First-principles data

bare amorphous InGaZnO4, surface O atom (bonded to Ga, and to Si of the adsorbate; 0.3 Å below the adsorbate-free surface's top heavy atom) beside reacted SiHCl3 (split into Cl2HSi (on O and Zn) and Cl (on Ga)), coverage 0.86 per nm² by r2SCAN+rVV10 (remark: one small patch, and a learned potential made the glass; other products may be lower) -> bonded O–Ga distance 1.81 Å, interatomic distance of the O-Si bond (substrate to adsorbate) 1.59 Å